Simulation summary

| Formula | Space group | Case | Functional | Theoretical band gap [eV] |
|---|---|---|---|---|
| Pt8Mg(110) surface | I4/mmm | 5.9 Å film | r2SCAN | 0.00 |
| HfScMg | - | slab cut parallel to the (100) plane, about 8 Å thick, with In for the outermost Mg | HSE06 | 0.00 |
| BiNiHf | Pmma | - | HSEsol | 0.00 |
| ZrPt5Zn4 | P4/mmm | (110) surface, 8.2 Å film | HSE06 | 0.00 |
| HfCu2S3 | P2_1/m | - | r²SCAN+D3(BJ)-ATM | 0.66 |
| AlIr2ZrCa(100) surface | I-4m2 | 8.4 Å film | HSE06 | 0.00 |
| InGeTe3 | P21/m | (100) surface, 11.1 Å film | LDA | 0.00 |
| ScRuIn | I4mm | (110) surface, 11.8 Å film | vdW-DF3-opt1 | 0.00 |